| Formula | Case | Method | Remark | Result |
|---|---|---|---|---|
| a-Si2N2O | reaction Si-N + NH3 → Si-NH2 + H-N of one molecule with one Si-N bond, at one 1.76 Å bond picked for a low transition state, with the attacked Si bonded to 2 O and 2 N, and the leaving N to 3 Si at angles of 116° and 130° to the bond | PBE0-D3(BJ) on r2SCAN+rVV10 geometries | a learned potential made the glass | calculated Γ-point band gap of the cell before the molecule is introduced 5.38 eV; calculated Γ-point electronic gap of the cell in the initial state (molecule in place, not yet reacted) 5.08 eV; calculated zone-center band gap of the transition-state supercell 4.69 eV; calculated band gap E_g of the simulation cell (Γ point, product) 5.29 eV |
| a-In2O3 | reaction In-O + HF → In-F + H-O of one molecule with one In-O bond, at one 2.14 Å bond picked as typical, with the attacked In bonded to 6 O, and the leaving O to 3 In at angles of 100° and 118° to the bond | r2SCAN+rVV10 | a learned potential made the glass | calculated Γ-point band gap of the cell before the molecule is introduced 1.13 eV |